- Hg3SeTe2 in P-3m1, on the lattice of Cd3SeTe2: DFT (PBEsol) density of states within about 0.2 eV of the Fermi level 0.512 states/eV per atom
- Sr₂RuSnO₆ in I4/m, no. 87, +1.6% (001) biaxial strain: DFT (PBEsol) density of states within about 0.2 eV of the Fermi level 0.445 states/eV per atom, spin polarisation near the Fermi level -99.44 %, largest spin moment on one atom 1.384 μB, energy relative to the unstrained cell 4.761 meV/atom, mean in-plane stress, positive in tension 4.148 GPa
- HfTiN in Cmmm, no. 65: SCAN density of states within about 0.2 eV of the Fermi level 0.433 states/eV per atom
- RuMoN in P4/nmm, no. 129, same cell size and shape as TaMoN: DFT (r2SCAN) density of states within about 0.2 eV of the Fermi level 0.857 states/eV per atom
- L12 TiPd3 in Pm-3m: WC (remark: doubtful) density of states within about 0.2 eV of the Fermi level 0.328 states/eV per atom
- Mn2GaAl2Ge in P4mm: DFT (LDA) density of states within about 0.2 eV of the Fermi level 0.362 states/eV per atom, spin polarisation near the Fermi level -7.16 %, largest spin moment on one atom 2.236 μB
- Li₂PbSn in P4/mmm, no. 123: DFT (PBE) (remark: doubtful: the k-mesh, or the interpolation on it, may be too coarse) density of states within about 0.2 eV of the Fermi level 0.401 states/eV per atom, mean Fermi velocity 9.926 10⁵ m/s
- AgAl4 in P-6m2, +2% biaxial strain in the (11-20) plane: DFT (PBEsol) density of states within about 0.2 eV of the Fermi level 0.363 states/eV per atom, energy relative to the unstrained cell 2.569 meV/atom, mean in-plane stress, positive in tension 1.869 GPa
- TaMoS₂Se₂ in P3m1, no. 156, sheared by +2.25% between the [11̄00] and [112̄0] axes: PBE+D3(BJ) density of states within about 0.2 eV of the Fermi level 0.431 states/eV per atom, energy relative to the unstrained cell 2.140 meV/atom, shear stress 1.551 GPa
- CoPdGe₂ in P2₁, no. 4: DFT (LDA) density of states within about 0.2 eV of the Fermi level 0.519 states/eV per atom
- rutile niobium dioxide: LAK density of states within about 0.2 eV of the Fermi level 0.453 states/eV per atom
- SnGe9 in Imm2, at 4 GPa: DFT (PBEsol) density of states within about 0.2 eV of the Fermi level 0.020 states/eV per atom
- Zr₂Rh₄AlSb in R3̄m, no. 166, +2% (0001) biaxial strain, out-of-plane dimension fixed: DFT (r2SCAN) density of states within about 0.2 eV of the Fermi level 0.423 states/eV per atom, energy relative to the unstrained cell 16.35 meV/atom, mean in-plane stress, positive in tension 7.491 GPa
- TiSi (titanium monosilicide) in Cmmm, no. 65: DFT (PBE) density of states within about 0.2 eV of the Fermi level 0.598 states/eV per atom
- Cr3Ru3P2 in Pm: DFT (PBEsol) density of states within about 0.2 eV of the Fermi level 0.842 states/eV per atom
- MoSn₂Se₆ in R3̄, no. 148: DFT (LDA) density of states within about 0.2 eV of the Fermi level 0.456 states/eV per atom